DFT results

bare (010) surface of NiSi (space group Pnma, b < a and b < c), surface Ni atom (bonded to 5 Si, and to Ta of the adsorbate; 0.2 Å below the adsorbate-free surface's top heavy atom) beside intact adsorbed TaF5, coverage 0.89 per nm² / PBEsol ΔSCF on r2SCAN+rVV10 geometries (remark: its lab check passed, but had no case like this; the thin slab distorts; the surface is metastable, as it has a lower form; partly dissociated, with a bond stretched by over 18%; its calibration, in a metal, may not carry over; at best metastable, as a reacted form is lower) / Ni 2p3/2 core-level binding energy relative to EF (calibrated against one experimental peak) 853.81 eV